PET-OMat-S (machine-learned potential) gives In2AlP2As (P-3m1) an E_form of -0.10 eV/atom.
DFT-r2SCAN predicts that Ga₃AlSeS₅ (No. 8) has an E_form of -0.91 eV/atom.
r2SCAN+D3(BJ) predicts that In3GaTeS3 (Pm) (remark: doubtful: it includes the strain energy of another functional's geometry) has an E_form of -0.62 eV/atom.
DFT-PBEsol predicts that AgZn₂GaSe₄ (No. 121) has an E_form of -0.53 eV/atom.
DFT-r2SCAN predicts that HfPdGa2 (P4/mmm) has an E_form of -0.57 eV/atom.
DFT-PBEsol predicts that Hf₃Ru₂Pd (No. 123) has an E_form of -0.70 eV/atom.
DFT (LDA) gives Ti₃Cr₂ (No. 166) an E_form of -0.01 eV/atom.
DFT-r2SCAN predicts that SnSiO₄ (No. 65) has an E_form of -2.23 eV/atom.
DFT-r2SCAN predicts that ZnCdN₄F₄ (No. 12) (remark: doubtful: it includes the strain energy of another functional's geometry) has an E_form of -1.44 eV/atom.
DFT-HSE06 gives Ta₅W (No. 65) (remark: doubtful: it includes the strain energy of another functional's geometry) an E_form of -0.04 eV/atom.
BLYP gives CaSc₂ZrO₆ (No. 148) an E_form of -3.63 eV/atom.
DFT-r2SCAN gives In₂Ga₃AlAs₆ (No. 115) an E_form of -0.44 eV/atom.